Calculated properties

BiSbTe₃ (P2/m), Mo interstitial defect, atomically ordered alloy by HSE06 => dNN(Mo–Te) at q = +3 2.80 angstrom, dNN(Mo–Sb) at q = +1 2.67 angstrom, dNN(Mo–Sb) at q = 0 2.59 angstrom